r²SCAN+rVV10 predicts that a free-standing (112) film of 8 cation layers cut from tetragonal (P42/nmc) ZrO2 (indexed on a 3.6 × 3.6 × 5.2 Å cell, at -3% biaxial strain, bare) (remark: not checked against measurements; it may have no barrier to the lower form; only metastable) has an average Bader charge on the cations of cation plane 1, counting inwards from the surface (mean of the two sides) of 2.61 e, an average Bader charge on the cations of cation plane 2, counting inwards from the surface (mean of the two sides) of 2.65 e, an average Bader charge on the cations of cation plane 3, counting inwards from the surface (mean of the two sides) of 2.69 e and an average Bader charge on the cations of cation plane 4, counting inwards from the surface (mean of the two sides) of 2.68 e.